Measurements on CaCsBr3 (Pm-3m) find a density of 3.72 g/cm³ (Eu2+-doped). When cubic perovskite CaCsBr$_{3}$ (Pm-3m, No. 221) is calculated with r2SCAN0, the computed least direct gap is 7.00 eV, the density is 3.70 g/cm³ and the energy above competing phases is -10 meV/atom.

We ran HSE06 on Na2UF6 (Immm) and found that its computed least direct gap is 3.63 eV.

When AgLi$_{4}$F$_{5}$ (R-3m, No. 166) is calculated with HSE06, the computed least direct gap is 5.09 eV.

In experiments on AlO2H (Pmn21), the density is 3.533 g/cm³ (δ). When δ-AlO$_{2}$H (Pmn2$_{1}$, No. 31) is calculated with PBE0, the computed least direct gap is 8.63 eV, the density is 3.53 g/cm³ and the energy above competing phases is 36 meV/atom.

We ran HSE06 on Na3LaO2(O2) (P63/mmc) and found that its computed least direct gap is 4.38 eV.

We ran r2SCAN+rVV10 on Ba2CuO2Br2 (P21/m) and found that its computed least direct gap is 1.23 eV.

When PtNa$_{2}$S$_{2}$ (Cmc2$_{1}$, No. 36) is calculated with HSEsol, the computed least direct gap is 2.80 eV, the density is 5.15 g/cm³ and the energy above competing phases is -36 meV/atom.

When Ra2TeF2 (I4/mmm) is calculated with r2SCANh, the computed least direct gap is 3.46 eV, the density is 7.04 g/cm³ and the energy above competing phases is -12 meV/atom.

When MgCuI$_{3}$ (P-3m1, No. 164) is calculated with HSE06, the computed least direct gap is 3.31 eV.

When La2ThSnS6 (P21/m) is calculated with HSE06, the computed least direct gap is 0.88 eV.

When ZnLa$_{2}$Na$_{2}$O$_{5}$ (P3m1, No. 156) is calculated with HSE06, the computed least direct gap is 3.56 eV, the density is 5.06 g/cm³ and the energy above competing phases is 103 meV/atom.

In the lab, Li2CdSnS4 (orthorhombic, Pmn21) shows a band gap of 3.26 eV. We ran HSEsol on Li2CdSnS4 (I-4) and found that its computed least direct gap is 3.20 eV, its density is 3.48 g/cm³ and its energy above competing phases is 5 meV/atom.

When RbBF4 (F-43m) is calculated with HSE06, the computed least direct gap is 9.40 eV.

When BPO4 (P2/c) is calculated with HSE06, the computed least direct gap is 9.40 eV.

We ran r²SCAN on Pa2Mo2O11 (C2/m) and found that its computed least direct gap is 3.30 eV.

When Cs4PbSBr4 (Pmm2) is calculated with HSE06, the computed least direct gap is 2.11 eV.